## intermediate species in the vapor-phase ligand exchange of NbF$_5$ with Al(CH$_3$)$_2$Cl producing NbClF$_4$ and Al(CH$_3$)$_2$F, spin multiplicity 1, containing both the breaking and the forming bonds
ωB97X-D3(BJ) results
r(Al–F) for the bond made in the reaction: 1.84 angstrom
Mayer bond order (MBO) of the Al–F bond created during the reaction: 0.53

## the product complex of the gas-phase ligand exchange IrF6 + AlCl3 → IrClF5 + AlCl2F, quartet
ωB97X-D3(BJ) results
r(Al–F) for the bond made in the reaction: 1.64 angstrom
Mayer bond order (MBO) of the Al–F bond created during the reaction: 1.18

## the reactant complex of the gas-phase ligand exchange RuF5 + AlCl3 → RuClF4 + AlCl2F, quartet
ωB97X-D3(BJ) results
remark: spin-contaminated
r(Al–F) for the bond made in the reaction: 1.76 angstrom
Mayer bond order (MBO) of the Al–F bond created during the reaction: 0.69

## initial complex of AlF$_3$ with Zn(C$_2$H$_5$)$_2$ on the gas-phase ligand-exchange pathway to Al(C$_2$H$_5$)F$_2$ + Zn(C$_2$H$_5$)F, singlet spin state
ωB97X-D3(BJ) results
distance between the Al and F atoms whose bond is broken in the reaction: 1.66 angstrom
MBO of the Al–F bond that breaks in the reaction: 1.03
distance between the Zn and C atoms whose bond is broken in the reaction: 1.99 angstrom
MBO of the Zn–C bond that breaks in the reaction: 0.88
r(Al–C) for the bond made in the reaction: 2.93 angstrom
Mayer bond order (MBO) of the Al–C bond created during the reaction: 0.05

## gaseous AlHF2
PBE0-D3(BJ) results
r(Al–F) between the central atom and the ligand: 1.639 angstrom
r(Al–H) between the central atom and the ligand: 1.557 angstrom
intrinsic atomic orbital charge of the central Al atom: 1.47 e
q$_{Bader}$ of the central Al: 2.44 e

## product complex of the vapor-phase ligand redistribution SiF$_4$ + Al(CH$_3$)$_2$Cl → SiClF$_3$ + Al(CH$_3$)$_2$F, singlet spin state
ωB97X-D3(BJ) results
r(Al–F) for the bond made in the reaction: 1.69 angstrom
Mayer bond order (MBO) of the Al–F bond created during the reaction: 0.94

## the transition state of the gas-phase ligand exchange MoF6 + Al(CH3)2Cl → MoClF5 + Al(CH3)2F, singlet path, step 2 of 2
ωB97X-D3(BJ) results
r(Al–F) for the bond made in the reaction: 1.69 angstrom
Mayer bond order (MBO) of the Al–F bond created during the reaction: 0.92

## gaseous AlF3(py), name: trifluoro(pyridine)aluminium
ωB97X-D3(BJ) results
centre-to-ligand Al–F distance: 1.664 angstrom
Al–N distance: 1.973 angstrom
θ$_{min}$(F–Al–F): 115 degrees
largest ∠F–Al–F: 118 degrees
smallest F–Al–N bond angle: 101 degrees
maximum F–Al–N valence angle: 104 degrees

## intermediate in the gas-phase ligand metathesis HfF₄ + AlCl₃ → HfClF₃ + AlCl₂F, singlet, with both the old and the new bonds
ωB97X-D3(BJ) results
r(Al–F) for the bond made in the reaction: 1.76 angstrom
Mayer bond order (MBO) of the Al–F bond created during the reaction: 0.69

## gaseous AlF(NH2)2, name: diamidofluoroaluminium
ωB97X-D3(BJ) results
Al–F distance: 1.658 angstrom
centre-to-ligand Al–N distance: 1.762 angstrom
∠F–Al–N: 118 degrees
N–Al–N valence angle: 124 degrees

## intermediate species in the vapor-phase ligand exchange of AlF$_3$ with Al(CH$_3$)$_2$Cl producing AlClF$_2$ and Al(CH$_3$)$_2$F, spin multiplicity 1, containing both the breaking and the forming bonds
ωB97X-D3(BJ) results
distance between the Al and F atoms whose bond is broken in the reaction: 1.78 angstrom
MBO of the Al–F bond that breaks in the reaction: 0.66
distance between the Al and Cl atoms whose bond is broken in the reaction: 2.36 angstrom
MBO of the Al–Cl bond that breaks in the reaction: 0.54
r(Al–Cl) for the bond made in the reaction: 2.22 angstrom
Mayer bond order (MBO) of the Al–Cl bond created during the reaction: 0.77

## intermediate of the gas-phase ligand exchange NbF5 + Al(N(CH3)2)3 → Nb(N(CH3)2)F4 + Al(N(CH3)2)2F, spin multiplicity 1, containing both the breaking and the forming bonds
ωB97X-D3(BJ) results
r(Al–F) for the bond made in the reaction: 1.81 angstrom
Mayer bond order (MBO) of the Al–F bond created during the reaction: 0.59

## water-solvated AlF$_2$(H$_2$O)$_3$-F, starting structure, before any attack on the bond at the dash
B3LYP-D4/C-PCM results
r(Al–F_leaving): 1.755 angstrom

## initial complex of ZrF$_4$ with AlH(CH$_3$)$_2$ on the gas-phase ligand-exchange pathway to ZrHF$_3$ + Al(CH$_3$)$_2$F, singlet spin state
ωB97X-D3(BJ) results
r(Al–F) for the bond made in the reaction: 1.80 angstrom
Mayer bond order (MBO) of the Al–F bond created during the reaction: 0.61

## initial complex of AlF$_3$ with Al(CH$_3$)$_3$ on the gas-phase ligand-exchange pathway to Al(CH$_3$)F$_2$ + Al(CH$_3$)$_2$F, singlet spin state
ωB97X-D3(BJ) results
r(Al–F) for the bond made in the reaction: 4.80 angstrom
Mayer bond order (MBO) of the Al–F bond created during the reaction: 0.00

## intermediate species in the vapor-phase ligand exchange of MoF$_6$ with Al(CH$_3$)$_2$Cl producing MoClF$_5$ and Al(CH$_3$)$_2$F, spin multiplicity 1, containing both the breaking and the forming bonds
ωB97X-D3(BJ) results
r(Al–F) for the bond made in the reaction: 1.82 angstrom
Mayer bond order (MBO) of the Al–F bond created during the reaction: 0.53